First-principles data

[r²SCAN+rVV10] vitreous Ta2O5, one Kr atom, site of lowest insertion energy in one supercell, nearest atom of the unperturbed glass 2.58 Å from its center, tightest contact Kr–O 2.81 Å, thermal motion neglected (remark: a learned potential made the glass): atoms-in-molecules (AIM) charge on krypton = 0.02 e, largest single-atom displacement of the glass network = 0.23 angstrom, E_strain (glass) = 0.22 eV
[r²SCAN+rVV10] vitreous Nb2O5, one Kr atom, site of lowest insertion energy in one supercell, nearest atom of the unperturbed glass 2.88 Å from its center, tightest contact Kr–O 2.97 Å, thermal motion neglected (remark: a learned potential made the glass): atoms-in-molecules (AIM) charge on krypton = 0.02 e, largest single-atom displacement of the glass network = 0.12 angstrom, E_strain (glass) = 0.05 eV